Ni4GaAl3 (space group P4/mmm) by r²SCAN -> phonon-limited in-plane resistivity ρ_ab at 300 K 6.639 micro-ohm cm, phonon-limited resistivity along the c axis at 300 K 7.491 micro-ohm cm, electron-phonon coupling strength λ 0.310, electron mean free path at 300 K 14.83 nm
Ba2Zn3 (space group P-3m1) by r²SCAN -> phonon-limited in-plane resistivity ρ_ab at 300 K 48.85 micro-ohm cm, phonon-limited resistivity along the c axis at 300 K 120.5 micro-ohm cm, electron-phonon coupling strength λ 0.733, electron mean free path at 300 K 4.466 nm